Within hybrid DFT (HSE06), Hf3CoGe2(001) (space group Pnma, #62) (10.3 Å film) is found to have a workfunction of 4.26 eV.
MgGa2GeO6(100) (space group C2/c, #15) (8.3 Å film) was studied in hybrid DFT (HSE06), where its EA equals 4.12 eV.
Within hybrid DFT (HSE06), a 2D slab of ZrSnS4 is found to have an EA of 6.08 eV.
Sc4FeRh3 (space group I4/mmm) was studied in DFT (r2SCAN) (remark: without LO-TO splitting), where its highest-frequency Γ mode without LO–TO splitting equals 333 cm^-1.
Va_Al^{0} (6-fold site) in Al2S3 (dialuminum trisulfide) (space group C2/m, #12) (60-atom cell, Al-rich) was studied in hybrid DFT (HSE06) (remark: doubtful: it includes the strain energy of another functional's geometry), where its E_f equals 7.05 eV.
Within PET-OMat-S (machine-learned potential), As_Te (site 3 of 3) in Cu2SiTe3 (space group Cc, #9) (1 in 18) is found to have a ΔE_sub of 0.41 eV.
NiCu3 (space group P4/mmm) was studied in DFT-LDA, where its electronic density of states near the Fermi level (within about 0.2 eV) equals 0.581 states/eV per atom and its average electron speed at the Fermi level equals 4.903 10⁵ m/s.
Nb13Pd3 (space group Amm2, #38) was studied in DFT (r2SCAN), where its unit-cell edge length a equals 6.612 Å, its unit-cell edge length b equals 9.267 Å and its unit-cell parameter c equals 9.101 Å.
Within r2SCAN+rVV10, Y2Ge5(100) (space group Pmmn, #59) (5.8 Å film) (remark: doubtful) is found to have an electronic density of states near the Fermi level (within about 0.2 eV) of 0.611 states/eV per atom.
Within DFT (PBEsol), C_B in BaScB2O6 (space group R-3, #148) (1 in 8) is found to have a ΔE_sub of 0.43 eV.
Within DFT (PBEsol), Hf8Sn(110) (space group I4/mmm, #139) (13.4 Å film) is found to have a surface energy γ of 2.09 J m-2.
Re_Mn in V2MoMn (space group P4/mmm, #123) (1 in 8) was studied in PET-OMat-S (machine-learned potential), where its ΔE_sub equals -0.37 eV.